Within r2SCAN, harmonic, LaPt2GaSi (P4/nmm, #129) is found to have a lowest optical phonon at Γ (negative if imaginary) by r2SCAN of 49 cm⁻¹, a highest phonon at Γ without the LO shift by r2SCAN of 362 cm⁻¹, a lowest phonon among the waves that double the cell (negative if imaginary) by r2SCAN of 8 cm⁻¹, a most imaginary phonon (negative, or 0 if there is none) by r2SCAN of -38 cm⁻¹ and a top of the phonon spectrum by r2SCAN of 362 cm⁻¹.
chalcopyrite ZnSnP2 was studied in an optimally tuned hybrid (PBE-based, with a spin-orbit correction), where its calculated excess of the least direct gap over the band gap, by the optimally tuned hybrid equals 0.00 eV.
Within r2SCAN meta-GGA, the (110) surface of KV4O8 (I4/m) is found to have a surface energy of 0.69 J/m2.
ordered Hg0.75Zn0.25Te (I-42m, #121) was studied in r2SCAN meta-GGA, where its energy of formation equals -0.29 eV/atom.